{"formula": "rhombohedral Zn5SSe4", "sg": "R3m", "xc": "DFT-r2SCAN", "volume [Å³ per atom]": 22.1}
{"formula": "orthorhombic ZrWTa2C4", "sg": "Cmmm", "xc": "DFT-PBEsol", "volume [Å³ per atom]": 11.1}